Calculated properties

Calculations on the pre-reaction complex of the gas-phase protolysis SiHCl₃ + (CH₃)₂NNH₂ → SiCl₃NHN(CH₃)₂ + H₂ (singlet spin state) with ωB97X-D3(BJ) yield a H–H distance (bond formed in the reaction) of 2.14 Å and a bond order (Mayer) of the H-H bond created by the reaction of 0.00.

Calculations on lone Nb atom on a substrate-free pristine 1T-ZrS₂ single layer with r2SCAN+rVV10 (remark: this method missed its lab check; may not be converged) yield a −ΔE_ads at the most stable site, relative to the free atom of 5.00 eV, a penetration transition-state energy vs. free atom of -2.38 eV, an adsorption energy at the most stable site relative to bulk Nb, negative if more stable than the bulk of 1.76 eV and an energy relative to bulk Nb at the transition state for passing through of 4.38 eV.

With PBE0-D3(BJ)//ωB97X-D3(BJ), we obtain for gaseous TiCpCl2⁻ (triplet, anion of: dichloro(cyclopentadienyl)titanium) (remark: the singlet is spin-contaminated, so the true gap is probably about twice this) a triplet-to-singlet electronic energy change of 0.30 eV.

Calculations on an isolated system of one neutral titanium atom and one neutral cesium atom (head-on impact, CM-frame energies, lowest electronic state obtained) with scalar-relativistic MP2 (remark: not checked against measurements; less sure, as one determinant describes the pair poorly) yield a distance of closest approach r_0 at E = 1 eV of 2.542 Å.

Calculations on gaseous Ni(EtCp)2 (name: bis(ethylcyclopentadienyl)nickel) with binary-encounter-Bethe (BEB) theory on Hartree-Fock orbitals with an ωB97M-V threshold (remark: not checked against measurements; Hartree-Fock's electronic state may differ from DFT's) yield a ⟨σ_ion v⟩ for Maxwellian electrons at kT_e = 2 eV of 1.8e-15 m³/s, a ⟨σ_ion v⟩ for Maxwellian electrons at kT_e = 3 eV of 9.8e-15 m³/s, a ⟨σ_ion v⟩ for Maxwellian electrons at kT_e = 5 eV of 5.1e-14 m³/s and a ⟨σ_ion v⟩ for Maxwellian electrons at kT_e = 10 eV of 2.4e-13 m³/s.

With r²SCAN, we obtain for an O atom (bonded to 4 Zn; 2.38 Å from the defect) at interstitial H (charge -1; as H on metal; nearest metals Zn at 1.6 Å, Zn at 1.7 Å, Zn at 2.7 Å, Zn at 2.7 Å and Zn at 2.8 Å) in amorphous indium-zinc oxide (1:5 In:Zn) (remark: not checked against measurements; a learned potential made the glass; usually not the lowest form at this charge; without the cell's charged background, about 0.2 eV higher per unit of positive charge; with the core hole its sign may differ) a ΔE_B(O 1s, initial state) with respect to the pristine-film O average of 0.10 eV and a ΔE_B(O 1s, initial state) with respect to the same site in the defect-free cell of -0.28 eV.

Calculations on a Ta interstitial defect (Taᵢ) in rhombohedral LiNbO₃ (R3c) (Δμ_i = 0 for all elements, relative to the elemental phases) with r2SCAN with HSE06 band edges (remark: a lower state may be missing; an unsure finite-size correction; the guest may have taken a host atom's site; not checked against measurements) yield a defect formation energy E^f for a mid-gap Fermi level of -6.75 eV and a most stable charge state with the Fermi level at midgap of 5 e.

Calculations on a Ga atom (bonded to 4 O; 3.11 Å from the defect) at an O vacancy (charge 0; the missing O was bonded to 1 In, 1 Ga and 1 Zn; nearest metals Zn at 1.5 Å, Ga at 1.6 Å, In at 2.5 Å, Ga at 3.1 Å and Ga at 3.1 Å) in amorphous 1:3:2 indium-gallium-zinc oxide with HSE06 on r2SCAN geometries (remark: such values missed their lab check; a learned potential made the glass) yield a ⁷¹Ga C_Q of 17.1 MHz.

With r²SCAN, we obtain for Cl on O's site next to a vacancy of O in bixbyite In2O3 (Ia-3) (in the lowest form on its migration path) (remark: a rival form or path lies close; not checked against measurements) a minimum eigenvalue of the elastic dipole tensor P(q = +3), electron chemical potential at the VBM (positive for a defect that expands the host) of 11.0 eV, a second-largest principal value of the elastic dipole tensor P_ij at q = +3 with the Fermi level at the valence band edge (positive sign for expansion) of 17.7 eV and a maximum eigenvalue of the elastic dipole tensor P_ij for q = +3 and E_F = E_VBM (positive = expansive) of 21.7 eV.

With BEEF-vdW on rescaled rev-vdW-DF2 geometries, we obtain for a substitutional P impurity at a lattice site 2.3 Å beneath the (111) surface of Pt (P displaced from the lattice site after relaxation) (remark: the same calculation in rev-vdW-DF2 missed its lab check on pure metals) an E_form(P_Pt) with respect to PH₃(g) − 3/2 H₂(g) and solid Pt of -1.14 eV and an E_seg (vs. equivalent site 4.6 Å deep, negative when this site is preferred) of -0.81 eV.

With HSE06, we obtain for Ni at a substitutional site (Ni_Si) in c-Si (charge +1, spin 1/2, about C3v symmetry, nucleus: Si with 1 Ni at 2.28 Å and 3 Si at 2.36 Å, 2.28 Å from the atom with the most spin) (remark: sensitive to the k-mesh; the isotropic part lacks core polarization) an eigenvalue of A(²⁹Si) closest to zero of -86.7 MHz, an intermediate-magnitude principal value of the ²⁹Si hyperfine tensor of -86.7 MHz and a largest-magnitude principal value of the ²⁹Si hyperfine tensor of -178 MHz.

Calculations on a free-standing (001) film of 6 cation layers cut from polar orthorhombic (Pca21) ZrO2 (polar axis c, with 2 × (O replaced by 2 F) on each face per 27 Å² cell, faces named by its polarization as cut) with one-shot HSE06 on r2SCAN+rVV10 orbitals and geometries (remark: not checked against measurements; the film left that phase as it relaxed, and what it became depends on the search) yield a surface excess energy per unit area, averaged over the top and bottom surfaces and referenced to the crystal and free HF and H₂O at 0 K of -1.541 J/m² and an energy measured from bulk monoclinic (P21/c) and reservoirs of free HF and H₂O at 0 K of -365.5 meV per cation.

With transition-state theory on HSE06-D3(BJ)//r2SCAN+rVV10 with a CCSD(T) cluster correction, we obtain for the etch step (*O)3Si(CH3) + H2O(g) → (*O)2Si(CH3)(OH) + *OH (H2O breaking the Si-O back bond) on α-cristobalite SiO2(101) with 4.9 Si-CH3 per nm² (simulation cell of 1.63 nm²) (remark: r2SCAN+rVV10 missed its lab check on barriers; a lower path may exist) a log₁₀ of the barrier-crossing rate (s⁻¹ per free site) from the gas phase at 25 °C and 1 Torr of -25.9, a log₁₀ of the barrier-crossing rate (s⁻¹ per free site) from the gas phase at 250 °C and 1 Torr of -14.1, a log₁₀ of the barrier-crossing rate (s⁻¹ per free site) from the gas phase at 600 °C and 1 Torr of -7.7, a log base 10 of the per-second reaction rate constant of the adsorbed species at 25 °C of -20.1 and a log base 10 of the per-second reaction rate constant of the adsorbed species at 250 °C of -6.6.

Calculations on the gas-phase dissociation FeMe2 → FeMe + CH3 with PBE0-D3(BJ)//ωB97X-D3(BJ) (remark: not checked against measurements) yield a bond strength (BDE, 0 K) of 2.57 eV.

With PBEsol, we obtain for the band of the Si-H stretch of SiH3 bonded to C (the higher in wavenumber of 2 such; one mode per cell) at the reacting site after the step SiH4(g) → SiH3* + H* (at two bonded surface atoms (bare Si and bare C)) on otherwise H-covered 4H-SiC(11-20) (1.1 nm² cell) (remark: not checked against measurements; the product may have lower forms) an integrated IR absorption intensity per cell, polarised along the surface normal of 6.2 km/mol.

Calculations on an O atom (bonded to 2 Ga and 1 Zn; 3.13 Å from the defect) at an O vacancy (charge +2; the missing O was bonded to 3 Ga; nearest metals Ga at 2.0 Å, Ga at 2.2 Å, Ga at 2.4 Å, Zn at 3.1 Å and Ga at 3.1 Å) in amorphous gallium-zinc oxide (2:1 Ga:Zn) with LAK on r2SCAN geometries (remark: such values missed their lab check; a learned potential made the glass) yield a ¹⁷O quadrupolar coupling constant C_Q of 4.35 MHz.

With PBEsol on r2SCAN geometries, we obtain for an extra Ru atom in amorphous NbN (relaxed from the largest voids, mean over sites) (remark: not checked against measurements; a learned potential made the glass; the glass settled further at some sites) a formation energy with μ_Ru = E(bulk Ru) of 0.31 eV.

Calculations on the gas-phase reaction AsH2(OiPr) → AsH2(OH) + propene with r2SCAN-D4//PBE0-D3(BJ) (remark: not checked against measurements) yield an enthalpy of activation at 298 K (one step) of 222.3 kJ/mol.

Calculations on the reaction [C5H9O2]* + MoO2Cl2 → Cl* + [C5H9O2]MoO2Cl* at a full inhibitor layer of pivalic acid (bound by tBuCOOH → C5H9O2* + ½ H2; 3.9 per nm²), less one molecule per cell, on bare TiN(100) (1.78 nm² cell, gas at 10 Pa) with transition-state theory on optB88-vdW//r2SCAN+rVV10 (remark: not checked against measurements; a higher saddle may lie on the way; an unconfirmed saddle; other bonds change too; the adsorbed precursor is ionized, so this holds only at about one per cell; with estimated vibrations) yield a decadic logarithm of the rate coefficient in s⁻¹ for reaction out of the adsorbed state at 400 °C of -5.7.

Calculations on atomic H adsorbed on bare bixbyite Y2O3(111) (adsorbate loading of 0.52 per nm²) with r2SCAN+rVV10 yield a minimum H-O distance between adsorbate H and surface O of 0.96 Å.

Calculations on Lu₃Ir (Pnma) (relaxed using the r2SCAN functional, c the shortest axis and b the longest) with r2SCAN + spin-orbit coupling + Boltzmann transport with a constant mean free path (remark: the same calculation in r2SCAN missed its lab check; the mean Hall coefficient's sign depends on the scattering that is assumed) yield an ordinary low-field Hall coefficient R_H for B ∥ a at 295 K (negative for electrons) of -7.96 ×10⁻¹⁰ m³/C, a 295 K ordinary Hall coeff. (low field, B along b, − for electrons, + for holes) of 1.15 ×10⁻¹⁰ m³/C, an ordinary Hall resistivity per unit field ρ_H/B at 295 K for weak B along c (negative for electron-like conduction) of 2.90 ×10⁻¹⁰ m³/C and a low-field ordinary Hall constant at 295 K, averaged over field directions (positive if hole-like) of -1.30 ×10⁻¹⁰ m³/C.

Calculations on an As dangling bond (backed by two Ga and one As) near the interface of Al2O3 on As-terminated GaAs(001) (1.6 Å into the GaAs from interface 2, the lower As-terminated (001) face of GaAs against Al2O3, total charge 0, reaction: As-H → bare As + H in a nearby bond) with r2SCAN + transition-state theory with a kT/h prefactor (remark: one path at one site in one model; a route with other bond changes is lower; the bonds that change differ from those named; not checked against measurements) yield a log10 of the ZPE-corrected forward rate constant in s⁻¹ at 125 °C of -1.0, a log10 of the ZPE-corrected forward rate constant in s⁻¹ at 400 °C of 4.9, a log10 k_r (s⁻¹, ZPE-corrected, T = 125 °C) of -6.2 and a log10 k_r (s⁻¹, ZPE-corrected, T = 400 °C) of 1.8.

With LAK on r2SCAN geometries, we obtain for a Zn atom (bonded to 4 O; 2.64 Å from the defect) at interstitial H (charge -1; as a hydroxyl; nearest metals Zn at 2.2 Å, Zn at 2.3 Å, Zn at 2.4 Å, Zn at 2.6 Å and In at 2.8 Å) in amorphous indium-zinc oxide (1:3 In:Zn) (remark: such values missed their lab check; a learned potential made the glass; it may ionize in a larger cell; metals trap two of the electrons, and in HSE06 such forms are almost never as stable as charge +1) a ⁶⁷Zn C_Q of 40.8 MHz.

With r2SCAN-D4//ωB97X-D3(BJ), we obtain for the gas-phase dissociative ionization e⁻ + CH3CF=CH2 → CH2=CF⁺ + CH3 + 2 e⁻ (parent molecule: 2-fluoropropene) a thermochemical reaction threshold ΔE(0 K) of 13.06 eV.

Calculations on one N2 molecule in amorphous Ta2O5 (at one cell's lowest site, centred 2.61 Å from the nearest atom of the undisturbed glass, closest contact N to O 2.59 Å, at rest) with r2SCAN+rVV10 (remark: a learned potential made the glass) yield an atoms-in-molecules (AIM) net molecular charge of -0.02 e, an intramolecular bond length of 1.111 Å, a maximum host-atom displacement of 0.27 Å and an energy cost of deforming the glass of 0.15 eV.

With B2GP-PLYP-D3(BJ)//ωB97X-D3(BJ), we obtain for gaseous Ta(NtBu)(NEt2) (name: (tert-butylimido)(diethylamido)tantalum) a singlet–triplet splitting ΔE_ST (triplet minus singlet, no ZPE) of 0.57 eV.

With harmonic transition-state theory on r2SCAN+rVV10//rev-vdW-DF2, we obtain for the reaction Mo((CH3)3CN)2(N(CH3)2)* → Mo((CH3)3CN)2* + N(CH3)2* on Si-terminated hexagonal MoSi2(10-11) (remark: the same calculation in rev-vdW-DF2 missed its lab check on barriers) a base-10 logarithm of the forward reaction rate constant in s⁻¹ at 200 °C of 8.1, a base-10 logarithm of the forward reaction rate constant in s⁻¹ at 300 °C of 9.0, a base-10 logarithm of the forward reaction rate constant in s⁻¹ at 400 °C of 9.6 and a log₁₀(k_−1/s⁻¹), reverse step, per site with θ = 1 for each reacting adsorbate, T = 300 °C of 3.4.

Calculations on dissociative electron attachment to gas-phase HfH₂F₂ yielding HfHF₂⁻ + H with CCSD(T)//ωB97X-D3(BJ) (remark: not checked against measurements) yield a thermochemical reaction threshold ΔE(0 K) of 2.43 eV.

With HSE06 ΔSCF on r2SCAN+rVV10 geometries, we obtain for a Mo atom (in ClMoO2; bonded to 2 O and Cl, and to Ge of the surface) of the adsorbed product of the step Ge-H* + MoO2Cl2 → Ge-MoO2Cl* + HCl on germanium (100) surface in the 2×1 reconstruction with one hydrogen atom bonded to each dimer atom (coverage = 0.78/nm2) (remark: its lab check passed, but had no case like this; its calibration, in a metal, may not carry over; the product may have lower forms; less sure, as electrons probably drifted into a level that the hole pulls down; less sure for a transition metal in a compound) a binding energy E_b of the molybdenum 3d5/2 level with respect to the vacuum level of the surface without adsorbates (calibrated to one measured line) of 235.75 eV.

Calculations on the aqueous cleavage of the Si-H bond of SiF3-H by water (3 further explicit waters, in pure water, associative path) with DLPNO-CCSD(T)/CBS//B3LYP-D4 plus ωB97M-V/SMD solvation (remark: this method missed its lab check) yield a ΔG‡ at 25 °C (maximum rise in G from the reactants or any prior minimum) of 74.6 kJ/mol and a lg(k/s⁻¹) per bond from Eyring theory in pure H2O at 25 °C of -0.3.

Calculations on a Si dangling bond (backed by three Si, a model of the Pb1 centre) near the interface of Si4O5N2 on Si(001) (1.0 Å into the Si from interface 2, total charge -1, reaction: Si-H + H in a bond of the channel → bare Si + H2) with r²SCAN (remark: one path at one site in one model; the bonds that change differ from those named; the same calculation in HSE06 missed its lab check) yield a ΔE‡ (forward) of 1.31 eV, a backward barrier of 0.45 eV and a reaction energy (negative = exothermic) of 0.85 eV.

With r²SCAN, we obtain for H migration by the interstitial mechanism in W (Im-3m) (at the highest saddle for diffusion in three dimensions, H next to 3 W) a nearest H–W separation of 1.77 Å, a distance between the H atom and the closest W site of the perfect lattice of 1.67 Å and a site-to-site distance d for the H jump of 1.12 Å.